Simulation summary

compound	space group	case	method	remark	result
baddeleyite (ZrO2)	-	substitutional carbon on the oxygen site, threefold O site, charge -2, no free-carrier scattering, averaged over directions	r²SCAN + T-matrix and Boltzmann transport	this method missed its lab check on dopants that give free carriers; the defect's scattering is probably a little low; the host's anharmonic force constants fit less well than usual	phonon thermal conductivity at 300 K and a defect density of 1 × 10¹⁷ cm⁻³ 10.8 W m⁻¹ K⁻¹; lattice thermal conductivity at 300 K for a defect concentration of 1 × 10¹⁸ cm⁻³ 10.8 W m⁻¹ K⁻¹; phonon thermal conductivity at 300 K and a defect density of 1 × 10¹⁹ cm⁻³ 10.6 W m⁻¹ K⁻¹; κ_L at 300 K with 1 × 10²⁰ defects/cm³ 9.52 W m⁻¹ K⁻¹; phonon thermal conductivity at 300 K and a defect density of 1 × 10²¹ cm⁻³ 6.03 W m⁻¹ K⁻¹
amorphous In-Ga oxide (In:Ga = 1:5)	-	O atom (bonded to 3 Ga; 3.12 Å from the defect) at interstitial H (charge -1; as a hydroxyl; nearest metals Ga at 2.5 Å, Ga at 2.5 Å, Ga at 2.6 Å, Ga at 2.6 Å and Ga at 3.0 Å)	DFT-r2SCAN	such values missed their lab check; a learned potential made the glass; metals trap two of the electrons, and in HSE06 such forms are almost never as stable as charge +1	C_Q(¹⁷O) 5.08 MHz; EFG asymmetry parameter η 0.55
p(2×2) asymmetric-dimer phase of bare Ge(100)	-	band of the C-H stretch of CH2 bonded to C and N (the lower in wavenumber of 2 such; one mode per cell) at the reacting site after the step Hf(NEtMe)4 → Hf(NEtMe)3* + NEtMe*, 1.3 nm² cell	r²SCAN+rVV10	the product may have lower forms	harmonic frequency 2915 cm⁻¹; fundamental frequency in the Morse oscillator model 2782 cm⁻¹; harmonic frequency with H replaced by D 2128 cm⁻¹
bare HfN(100) following fluorine adsorption, 29.4 × 10¹⁴ cm⁻² F added	-	removal of one surface atom as HfF(g), 0.81 nm² cell	rev-vdW-DF2//r²SCAN+rVV10	not checked against measurements; a rebuilt layer, which a real surface needn't reach; an upper bound; the slab may be too thin	removal energy at the easiest site found, with any ligands taken from the surface 12.16 eV
Co(CH2CHCH2)(CO)3* → Co(CH2CHCH)(CO)3* + H* on Cl-precovered, Si-terminated CoSi2(111) (8.1 Cl/nm²)	-	1.49 nm² cell	rev-vdW-DF2	this method missed its lab check on clean surfaces' barriers; the barrier may be too high, as the path starts above the reactants' lowest state; the layer rearranges into a higher form than its reference, and a lower one may exist	transition-state energy relative to the gas-phase reactant 1.59 eV
amorphous Hf2Si2O5N2	-	reaction Hf-O + H2 → Hf-H + H-O of one molecule with one Hf-O bond, mean over 3 typical bonds	rev-vdW-DF2 on r²SCAN+rVV10 geometries	barely checked against measurements; a learned potential made the glass; probably about 0.2 eV too low, to judge by coupled cluster on molecules; the search is unsure in glasses with a metal; at some sites the attacked bond doesn't fully break	E_TS (vs. free gas + empty glass) 2.06 eV
monoclinic HfO2	P21/c	C on O's site next to Sr on Hf's site, in its lowest form at each charge	DD-r²SCAN	the pair may not be bound; the supercell may bias an open shell's anisotropy; not checked against measurements	strain derivative of the defect formation energy, dE_f/dε, for biaxial tension in the (001) plane, q = -3, E_F at the VBM -470 meV/%; dE_f/dε (uniaxial stress ∥ [100], tensile ε > 0, q = -3, E_F = E_VBM) -246 meV/%
NH2/NH-terminated β-Si3N4(0001) (6.0 NH2 nm⁻², 6.0 NH nm⁻²)	-	band of the symmetric Si-N stretch of NH bonded to two Si (mixed with the rock of SiH3 bonded to N; skeletal bend at SiH3 bonded to N; one mode per cell) at the reacting site after the step N-H* + SiH3(NiPr2) → N-SiH3* + HNiPr2, 1.5 nm² cell	DFT-PBEsol	such values missed their lab check in r2SCAN+rVV10; the product may have lower forms	harmonic frequency 789 cm⁻¹
bare Ta(110)	-	ordered monolayer of the carboxylic acid C19H38O2 (R-COOH → RCOO* + ½ H2, R = octadecyl), 3.72 molecules per nm², 2 per cell	BEEF-vdW on rev-vdW-DF2 geometries	not checked against measurements; a carboxylate has bent over, and binds through its carbon too	average reaction energy per adsorbate (uncoated surface and gas as reference, negative = favourable) -4.14 eV
amorphous In-Zn oxide (In:Zn = 1:1)	-	Zn atom (neighbours O at 1.92, 1.96, 2.00 and 2.07 Å; nearest metal Zn at 2.81 Å), defect-free, quenched sample 5	LAK ΔSCF on r²SCAN geometries	not checked against measurements; a learned potential made the glass	Zn 2p XPS binding energy shift vs. the mean over Zn atoms in the defect-free film -0.16 eV
zircon (ZrSiO4)	-	pair made of the hydrogen interstitial and substitutional aluminum on the silicon site, charge -1, spin 1/2, about C1 symmetry, nucleus: Al with 4 O at 1.71 to 1.78 Å, part of the defect, 3.86 Å from the atom with the most spin	r²SCAN on HSE06 geometries	this charge is never the stable one; the isotropic part lacks core polarization	²⁷Al Fermi contact coupling A_iso 2.71 MHz; ²⁷Al anisotropic hyperfine constant b (A∥ = a + 2b) 0.40 MHz
gaseous CoH(CO)2	-	name: dicarbonylhydridocobalt	G0W0@ωB97X-D3(BJ)//ωB97X-D3(BJ)	not checked against measurements	IE of occupied level 13, numbered from the top with degenerate levels merged 19.8 eV; IE of occupied level 14, numbered from the top with degenerate levels merged 35.8 eV
Si on C's site near the interface of SiO2 on 4H-SiC(1-100)	-	5.6 Å into the 4H-SiC from interface 1, at a site bonded to 4 Si	TASK	one site in one model; shallow levels aren't counted	lowest-formation-energy charge state with the Fermi level at the valence band edge of 4H-SiC 1 e; equilibrium defect charge with E_F aligned to the bottom of the conduction band of 4H-SiC 0.00 e
surface reaction CpAl(N(CH3)2)2(ads) → CpAl(N(CH3)2)(ads) + N(CH3)2(ads) on Al/Rh-terminated RhAl(110)	-	-	harmonic transition-state theory on optB88-vdW//rev-vdW-DF2	the same calculation in rev-vdW-DF2 missed its lab check on barriers; an adsorbate's ring lies on the surface, and has nearly left its metal	log10 of the forward rate constant in s⁻¹ at 200 °C 9.2; log10 of the forward rate constant in s⁻¹ at 300 °C 10.2; log10 of the forward rate constant in s⁻¹ at 400 °C 10.9
cubic C	#227	tin–vacancy pair, net spin 1 μB at charge -1 and 0 μB at charge -2	DFT-r2SCAN	such energies were too low in their lab check	vertical luminescence energy for conduction-band electron capture, initial defect charge -1 1.62 eV; vertical electron photoionization energy of the defect in charge state -2 1.66 eV; vertical emission energy for radiative hole capture at charge state -2 2.70 eV; vertical photoionization energy for hole emission from charge state -1 2.74 eV
amorphous Ga-Zn oxide (Ga:Zn = 5:1)	-	Zn atom (bonded to 4 O; 3.19 Å from the defect) at interstitial H (charge -1; as a hydroxyl; nearest metals Ga at 2.5 Å, Ga at 2.8 Å, Ga at 2.8 Å, Ga at 2.8 Å and Zn at 3.2 Å)	HSE06 on r²SCAN geometries	such values missed their lab check; a learned potential made the glass; metals trap two of the electrons	⁶⁷Zn NQCC (C_Q) 14.4 MHz
α-cristobalite SiO2(101) surface with 4.9 single silanol groups per nm²	-	gain peak (mostly the O-H stretch of OH bonded to Si) in the infrared difference spectrum (after less before, reacting groups only, field normal to the surface, 20 cm-1 line width) of the step O-H* + SiH2I2 → O-SiH2I* + HI, 1.6 nm² cell	r²SCAN+rVV10	such values missed their lab check in r2SCAN+rVV10; the product may have lower forms	harmonic frequency 3839 cm⁻¹
monoclinic (P21/c) HfO2 with Y on 6.25% of the cation sites and V on 6.25% of the cation sites	-	stress-free, one quasi-random Hf28Y2V2O64 cell	DFT-HSE06	not checked against measurements	shortest lattice parameter of the pseudocubic cell 5.122 Å; middle pseudocubic lattice parameter 5.154 Å; max(a_pc, b_pc, c_pc) 5.348 Å
bare NiAl(110) surface	-	ordered monolayer of the sulfonic acid C12H26O3S (R-SO3H → RSO3* + ½ H2, R = dodecyl)	BEEF-vdW on rev-vdW-DF2 geometries	this kind of calculation missed its lab check	surface coverage giving the lowest energy per molecule, out of 3.46 and 4.33 3.46 molecules/nm²
H–I bond scission in adsorbed HI to give adatoms on oxygen-precovered Ru(0001) (11.8 O atoms/nm²)	-	1.02 nm² cell	rev-vdW-DF2	this method missed its lab check on clean surfaces' barriers; any barrier to entering the layer is left out; the saddle is mainly another motion than the bond's breaking	transition-state energy relative to the gas-phase reactant -0.33 eV
6-atom indium nucleus on the surface of monolayer MoTe2	-	lowest form found, unreacted with the surface	HSE06+D3(BJ)//r²SCAN+rVV10	the same calculation in r2SCAN+rVV10 missed its lab check	average adatom–adatom binding energy per atom of the cluster, isolated-adatom reference (positive = attractive) 0.25 eV; cluster binding energy per atom with respect to atoms in vacuum (> 0 if bound) 2.00 eV; binding energy relative to separate adsorbed clusters of 4 and 2 atoms (positive if bound) 0.89 eV
Ni atom inserted into amorphous Ni50Ta50	-	relaxed from the largest voids, mean over sites	PBEsol on r²SCAN geometries	not checked against measurements; a learned potential made the glass	E_sol vs. bulk Ni -0.12 eV
argutite (GeO2)	-	substitutional scandium on the germanium site, in the growth that favours it most, with chemical potentials relative to the elements of -8.15 eV for Sc and -3.25 eV for Ge	r²SCAN with HSE06 band edges	not checked against measurements	defect formation energy at the valence band maximum (q = -1) 3.35 eV; formation energy for E_F in the middle of the band gap 1.48 eV
reaction MoCp(NO)* → Mo(Cp)* + NO* on Mo(111)	-	-	harmonic transition-state theory on r²SCAN+rVV10//rev-vdW-DF2	the same calculation in rev-vdW-DF2 missed its lab check on barriers; only an estimate, as no saddle converged	log10 of the forward rate constant in s⁻¹ at 200 °C 9.0; log10 of the forward rate constant in s⁻¹ at 300 °C 9.6; log10 of the forward rate constant in s⁻¹ at 400 °C 9.9
a-InGaZnO (In:Ga:Zn = 2:1:3)	-	O atom (bonded to 2 In and 2 Zn; 3.83 Å from the defect) at interstitial H (charge -1; as a hydroxyl; nearest metals Zn at 2.4 Å, Ga at 2.4 Å, Zn at 2.4 Å, Zn at 2.7 Å and Ga at 3.1 Å)	LAK on r²SCAN geometries	such values missed their lab check; a learned potential made the glass; it may ionize in a larger cell; metals trap two of the electrons, and in HSE06 such forms are almost never as stable as charge +1; the sign means little, as η is near 1	C_Q(¹⁷O) 2.46 MHz
amorphous form of InGaZnO4	-	Ga atom (bonded to 4 O; 3.19 Å from the defect) at an O vacancy (charge +2; the missing O was bonded to 1 In, 1 Ga and 2 Zn; nearest metals Zn at 1.9 Å, Ga at 2.0 Å, Zn at 2.4 Å, In at 2.5 Å and Ga at 3.2 Å)	DFT-r2SCAN	not checked against measurements; a learned potential made the glass; without the cell's charged background, about 0.2 eV higher per unit of positive charge; with the core hole its sign may differ	initial-state ΔBE(Ga 1s) vs. the Ga mean in the defect-free film 0.00 eV; Ga 1s binding energy shift in the initial-state approximation, relative to the same atom without the defect 0.06 eV
(Pb + F)-doped rutile TiO2 (16-f.u. cell, 1 Ti replaced with Pb, 2 O replaced with F)	-	lowest arrangement found, stress-free, space group C2	DFT-PBEsol	not checked against measurements; the rutile cell can't hold a distortion that may lower it	lowest zone-centre optical mode frequency (48-atom cell, LO–TO splitting neglected) 38 cm⁻¹; maximum zone-center optical frequency ω_max for the 48-atom cell excluding LO-TO splitting 810 cm⁻¹
non-crystalline In-Ga oxide of metal composition In:Ga = 2:1	-	O atom (bonded to 2 In and 1 Ga; 3.39 Å from the defect) at an O vacancy (charge +2; the missing O was bonded to 2 In and 1 Ga; nearest metals Ga at 1.9 Å, In at 2.5 Å, In at 2.8 Å, In at 3.2 Å and In at 3.6 Å)	DFT-r2SCAN	not checked against measurements; a learned potential made the glass; includes a lasting rearrangement of the glass; without the cell's charged background, about 0.2 eV higher per unit of positive charge; with the core hole its sign may differ	initial-state ΔBE(O 1s) vs. the O mean in the defect-free film -0.27 eV; O 1s binding energy shift in the initial-state approximation, relative to the same atom without the defect -0.24 eV
cubic IrAl	#221	hafnium diffusing by the vacancy mechanism, starting from Hf on Ir's site and a vacancy of Ir, whose lowest pair has Hf moved to Al's site	RPBE on r²SCAN geometries	not checked against measurements; may not be converged with the cell's size; the host rearranges differently round the pair and the lone vacancy	impurity–vacancy binding energy (positive if attractive) 0.41 eV
4H-SiC	P63mc	Sc on Si's site next to vanadium (V, which isn't a vacancy) on Si's site, 4H polytype, charge -1, spin 1/2, on the quasi-cubic site of Si and the quasi-cubic site of Si, about C1 symmetry, nucleus: C with 2 Si at 1.82 to 1.83 Å, 1 V at 1.88 Å and 1 Sc at 2.12 Å, 1.88 Å from the atom with the most spin	DFT-HSE06	-	isotropic HFCC for ¹³C -25.5 MHz; dipolar ¹³C hyperfine coupling constant T (A∥ = a_iso + 2T) -4.13 MHz; integrated spin magnetization in the atom's Voronoi volume -0.037 electrons; l = 0 projected spin population in the atom's PAW sphere -0.004 electrons; p-projected spin magnetization within the atom's PAW sphere -0.031 electrons
rhombohedral LaAlO3	R-3c	Sn on Al's site, net spin 1 μB at charge 0 and 0 μB at charge -1	HISS	one charge is never the lowest (negative U)	configuration coordinate displacement ΔQ for the 0/-1 transition 3.13 amu^½ Å; max. atomic displacement, 0/-1 0.30 Å
V_Ga near the SiO2/GaN interface on the polar faces of GaN	-	6.0 Å into the GaN from interface 1, the Ga face, (0001), of GaN against SiO2, at a site bonded to 4 N	TASK	one site in one model; the defect moves or rebonds away from this site; the same calculation in HSE06 missed its lab check	disproportionation energy U_eff for 2 D^q → D^(q+1) + D^(q−1), q = +1 -1.22 eV; disproportionation energy U_eff for 2 D^q → D^(q+1) + D^(q−1), q = 0 1.56 eV